DFT results

At the DFT (PBEsol) level, the (11-20) trigonal Al1 As2 Ga1 surface (P3m1, trigonal) (10.1 Å slab) shows a calculated bandgap energy of 1.37 eV.
According to r2SCAN meta-GGA, V substituting for Ti (site 1 of 2) in Zr2Ti3N5 (R-3m) (1 in 12) has an electronic DOS in a window of about ±0.4 eV centered on the Fermi energy of 0.387 states/eV per atom.
At the DFT (PBE) level, the (100) tetragonal Co1 Fe1 Pd1 surface (I4mm, tetragonal) (5.8 Å slab) shows an electronic DOS in a window of about ±0.2 eV centered on the Fermi energy of 0.836 states/eV per atom, an electron spin polarization in an energy window around E_F of -61.91 % and a largest atomic spin magnetic moment of 2.976 μB.
At the PET-OMAD-S (machine-learned potential) level, the point defect Al_In⁰ (site 2 of 2) in triclinic Al2 In1 Sb3 (P1, triclinic) (24-atom cell, μ_i = μ_i(pure element)) shows a defect formation energy of -0.08 eV.
According to MACE-MPA-0 (machine-learned potential), trigonal Al1 Ga7 N8 (P3m1, trigonal) has a ΔE_f of -0.65 eV/atom.
According to WC, the (001) monoclinic Ge1 Si5 Ta3 surface (C2, monoclinic) (19.8 Å slab) has a WF of 4.19 eV.
At the revPBE+D3(BJ) level, a freestanding sheet of monoclinic S5 Sb4 Se1 (Cm, monoclinic) (2L) (remark: doubtful) shows an EA of 4.55 eV.
At the rSCAN level, the (111) antifluorite dimagnesium germanide surface (Fm-3m, cubic) (3.7 Å slab) shows an EA of 2.74 eV.